{"formula": "BaLaMgTaO6", "sg": "C2/m, monoclinic", "xc": "r2SCAN", "magnetization M [Bohr magnetons per atom]": 0.00}
{"formula": "AgBe3AlO5", "sg": "R3m, rhombohedral", "case": "temperature: 300", "xc": "HSE06", "κ_L along the highest-κ_L direction (BTE, HSE06, 300 K) [W/m·K]": 88.91, "average isotopically pure lattice thermal conductivity at 300 K (BTE, HSE06) [W/m·K]": 65.50, "four-phonon scattering fraction for heat-carrying phonons at 300 K (BTE, HSE06) [%]": 5.0, "phonon MFP at 50% of cumulative κ_L at 300 K from the HSE06 Boltzmann transport equation [nm]": 39.9, "a-axis lattice thermal conductivity at 300 K (BTE, HSE06) [W/m·K]": 88.91, "b-axis lattice thermal conductivity at 300 K (HSE06, phonon BTE) [W/m·K]": 88.91}
{"formula": "BeScAlTiO6", "sg": "Pna2_1, orthorhombic", "xc": "HSE06", "calculated minimum direct energy gap [eV]": 5.29}
{"formula": "GeTe", "sg": "Cmc2_1, orthorhombic", "xc": "HSE06, on the structure from r2SCAN+D4, of the electrons alone, at long wavelengths", "Δn (HSE06)": 2.377, "refractive index n (HSE06)": 3.675, "experimental value": "GeTe (R3m): refractive index = 6 (polycrystal, 298 K, zero-frequency limit, electronic part only)"}
{"formula": "KBaInWO6", "sg": "F-43m, cubic", "xc": "r2SCAN with the gap of HSE06, with independent particles", "k (film, λ = 248 nm)": 0.15, "film n at 248 nm": 2.90}
{"formula": "Tl2TaNbO6", "sg": "Imma", "xc": "HSE06", "calculated minimum direct energy gap [eV]": 1.99, "calculated E_g^SOC [eV]": 0.91, "density [g/cc]": 8.56, "ΔE vs. competing phases [meV atom⁻¹]": 23}
{"formula": "Ba3PbS4", "sg": "Pm-3m, cubic", "xc": "r2SCAN+rVV10", "mean effective mass m* of the heavier charge carrier [m_e]": 0.31}
{"formula": "ScAsS", "sg": "P3m1, trigonal", "xc": "PBEsol", "magnetization M [Bohr magnetons per atom]": 0.00}
{"formula": "In3Sn2Mo2S4", "sg": "R-3m, rhombohedral", "xc": "r2SCAN+rVV10", "volume per atom [Å³/atom]": 21.8}
{"formula": "KUS3", "sg": "P6_3/mmc, hexagonal", "xc": "r2SCAN", "magnetization M [Bohr magnetons per atom]": 0.00}
{"formula": "LiAl2VN4", "sg": "Cmmm", "xc": "r2SCAN", "density [g/cc]": 4.15, "cohesive energy E_c [eV per atom]": 5.20}
{"formula": "HgZnGeS4", "sg": "I-4, tetragonal", "xc": "r2SCAN+rVV10", "density [g/cc]": 4.87, "ΔE vs. competing phases [meV atom⁻¹]": 10, "cohesive energy E_c [eV per atom]": 3.19}